Q: What does r²SCAN give for a (0 0 1)-oriented surface of Pd5Mn3 in #65 (top layer MnPd3, then Mn2Pd2)?
A: The E_vac − E_F is 4.55 eV.

Task: estimate the r2SCAN with HSE06 band edges result for a Cu-on-In antisite (CuIn) in AlInCu2Se4 in #121 (optimal growth conditions for forming the defect).
Answer: formation energy (charge 0, Fermi level at VBM) 0.73 eV and formation energy (charge -2, Fermi level at VBM) 2.12 eV

Task: estimate the r²SCAN result for a neutral Ag vacancy in chalcopyrite AgAlSe2 in I-42d (Ag-rich).
Answer: unrelaxed defect formation energy 1.19 eV

Q: What does r²SCAN give for a (10-10)-oriented surface of Ir3YB2 in #191 (top layer B, then 2 Ir and, on the other side, top layer YIr, then B)?
A: The average surface energy of the two slab faces is 2.33 J/m2 and the isotropic part of the mean tensile surface stress is 1.4 N/m.